Simulation summary

solid Mo(C2HF2N)(CO)5 (C2HF2N has SMILES [C-]#[N+]C(F)F), molecular crystal, space group P-1, 2 formula units per primitive cell, hypothetical packing copied from the Cr analogue by r2SCAN-D4//rev-vdW-DF2 (remark: the same calculation in rev-vdW-DF2 missed its lab check on differences between like compounds; melting and decomposition are ignored; this method overstates metal-organics' vapor pressures, on average over tenfold; a very soft mode may overstate the entropy and pressure) → decadic logarithm of the saturation pressure p_sat in Pa at -25 °C 0.8